Formula & Symmetry & Method & Result \\
\hline
ZrMn$_{2}$ & P6$_{3}$/mmc & DFT (r2SCAN) & percent expansion of the a axis for 1% volume expansion 0.33; percentage lattice strain Δc/c at 1% volume dilatation 0.33 \\
Ca$_{3}$Al$_{2}$Si$_{2}$ & Immm & DFT (r2SCAN) & percent expansion of the a axis for 1% volume expansion 0.25; per cent change in b-axis length for a unit-cell volume change of 1 per cent 0.48; percentage lattice strain Δc/c at 1% volume dilatation 0.28 \\
KSn$_{2}$I$_{5}$ & I4/mcm & r2SCAN+rVV10 & percent expansion of the a axis for 1% volume expansion 0.30; percentage lattice strain Δc/c at 1% volume dilatation 0.40 \\
Sc$_{6}$IrTe$_{2}$ & P-62m & DFT (r2SCAN) & percent expansion of the a axis for 1% volume expansion 0.30; percentage lattice strain Δc/c at 1% volume dilatation 0.39 \\